Simulation summary

PBE run on perovskite-type ScRh3B, C replacing B (CB), 12.5% C doping finished: density of states within about 0.4 eV of the Fermi energy = 0.508 states/eV per atom